First-principles data

LiTlS (space group P4/nmm) / rev-vdW-DF2 (remark: doubtful) / hole effective mass m_h* harmonically averaged over directions: 0.899 m_0
V₄Au₂CN (space group P-3m1) / N12 / theoretical band gap: 0.00 eV
RhPt₅ (space group P2/m) / r²SCAN-L / volume: 15.4 Å^3/atom
Ti₂V₃Cr (space group R-3m) / r2SCAN (remark: without LO-TO splitting) / highest-frequency Γ mode without LO–TO splitting: 336 cm^-1
LaPdGe₂Si (space group I4mm) / r2SCAN / mean density of states in a window of roughly ±0.2 eV centred on E_F: 0.243 states/eV per atom
GST124 (space group R3m), +2% (0001) biaxial strain, out-of-plane dimension fixed / r²SCAN+rVV10 / min. optical phonon freq. at Γ (imag. as negative): 31.48 cm^-1
Zn₇Rh (space group Fm-3m) / PET-OMat-S (machine-learned potential) / ΔH_f: -0.17 eV atom⁻¹
Zr₃Pt₂PdZn₃ (space group P-62m) / r2SCAN / volume: 17.3 Å^3/atom